formula; space group; case; functional; remark; result
Pb2GeSiO8; P-4m2; -; LAK; doubtful; direction-averaged hole mass mh (harmonic mean) 4.211 mₑ
Ba3HfTi2O9; Cmm2; -; DFT (PBEsol); doubtful; direction-averaged hole mass mh (harmonic mean) 1.207 mₑ
defect chalcopyrite CdAl2Te4; -; biaxial ε∥ = +1.5%, (001) plane; DFT (LDA); -; "direction-averaged hole mass mh (harmonic mean) 0.274 mₑ; strain-induced change in total energy 1.564 meV atom⁻¹; average in-plane stress (σxx + σyy)/2 (tensile > 0) 0.560 GPa"
TaVO5; P2_1/m; -; DFT (PBEsol); -; direction-averaged hole mass mh (harmonic mean) 2.521 mₑ
W2TeO9; Cmmm; +1.5% shear strain between [100] and [001]; SCAN; -; direction-averaged hole mass mh (harmonic mean) 1.753 mₑ
Pb3SnTi2O9; Cmmm; under 3 GPa; DFT (r2SCAN); doubtful; direction-averaged hole mass mh (harmonic mean) 0.520 mₑ
Y2O3; R-3c; biaxial ε∥ = -2.4%, (11-20) plane; DFT (PBE); doubtful; direction-averaged hole mass mh (harmonic mean) 1.721 mₑ
LiSbOS; R3m; -; vdW-DF-C09; -; direction-averaged hole mass mh (harmonic mean) 0.707 mₑ
ordered W0.5Mo0.5Se2; P-6m2; -; rev-vdW-DF2; -; direction-averaged hole mass mh (harmonic mean) 0.929 mₑ
Sn3GeSi2N8; Pm; +1.5% axial strain in the [010] direction; DFT (PBE); doubtful; direction-averaged hole mass mh (harmonic mean) 1.687 mₑ
ordered In0.5Ga0.5S; P-6m2; -; r²SCAN+D3(BJ)-ATM; -; direction-averaged hole mass mh (harmonic mean) 0.523 mₑ
Cd2SnGeO6; R3; -; AM05; -; direction-averaged hole mass mh (harmonic mean) 2.099 mₑ
InGaAlAs3; Pmm2; +0.75% uniaxial strain along [001]; DFT (PBEsol); -; direction-averaged hole mass mh (harmonic mean) 0.088 mₑ
thortveitite-type In2Ge2O7; C2/m; +1% uniaxial strain along [010]; TPSS; -; direction-averaged hole mass mh (harmonic mean) 1.311 mₑ
MnBiSbTe4; -; sheet; DFT (PBEsol); -; "direction-averaged hole mass mh (harmonic mean) 0.304 mₑ; largest atomic spin magnetic moment 4.024 μB"
ordered In0.5Ga1.5O3; Cm; biaxial ε∥ = +3%, (010) plane; DFT (PBE); -; "direction-averaged hole mass mh (harmonic mean) 4.375 mₑ; strain-induced change in total energy 17.01 meV atom⁻¹; average in-plane stress (σxx + σyy)/2 (tensile > 0) 7.590 GPa"
GaYN2; P3m1; -; DFT (PBE); doubtful; direction-averaged hole mass mh (harmonic mean) 1.742 mₑ
Sc2InAlO6; P-6m2; cell parameters taken from Sc2GaAlO6; DFT (PBEsol); doubtful; direction-averaged hole mass mh (harmonic mean) 1.349 mₑ
Y2ZrSiO7; Cm; -; DFT (PBEsol); doubtful; direction-averaged hole mass mh (harmonic mean) 4.950 mₑ
BaSrZr2O6; Pmm2; -; DFT (PBE); doubtful; direction-averaged hole mass mh (harmonic mean) 1.268 mₑ
cubic BaTiO3; Pm-3m; -2.4% axial strain in the [110] direction; DFT (PBEsol); doubtful; direction-averaged hole mass mh (harmonic mean) 0.576 mₑ
ordered Sn0.5Si0.5O2; Pc; biaxial ε∥ = +4.5%, (001) plane; GLLB-SC; -; direction-averaged hole mass mh (harmonic mean) 5.922 mₑ
ordered Ge0.125Si0.875C; R3m; -2% axial strain in the [0001] direction; DFT (PBE); -; "direction-averaged hole mass mh (harmonic mean) 0.582 mₑ; strain-induced change in total energy 7.027 meV atom⁻¹; σ (uniaxial, tension positive) -10.52 GPa"
NaAlTe2; I4/mcm; -; DFT (PBE); doubtful; direction-averaged hole mass mh (harmonic mean) 0.656 mₑ
Cs2LiSbBr6; Amm2; -; DFT (LDA); -; direction-averaged hole mass mh (harmonic mean) 1.503 mₑ
Pb2ZrTiO6; Amm2; -; r²SCAN+rVV10; -; direction-averaged hole mass mh (harmonic mean) 0.611 mₑ
Na2SiO3; Cmc2_1; biaxial ε∥ = -1.2%, (010) plane; PBEsol+D3; doubtful; direction-averaged hole mass mh (harmonic mean) 3.193 mₑ
PbCdI4; R-3m; -; DFT (LDA); -; direction-averaged hole mass mh (harmonic mean) 0.865 mₑ
Na2CO3; P6_3/mmc; biaxial ε∥ = +3%, (0001) plane; DFT (PBE); doubtful; direction-averaged hole mass mh (harmonic mean) 2.326 mₑ
AlGa2N3; Cc; [100] axis strained by -1.5%, remaining dimensions unchanged; TASK; -; direction-averaged hole mass mh (harmonic mean) 0.563 mₑ
Sr2HfTiO6; Amm2; -2.4% (001) biaxial strain, out-of-plane dimension fixed; DFT (PBE); doubtful; direction-averaged hole mass mh (harmonic mean) 1.286 mₑ
SrMg2N2; P4mm; -1.5% axial strain in the [100] direction; TPSS; -; direction-averaged hole mass mh (harmonic mean) 1.179 mₑ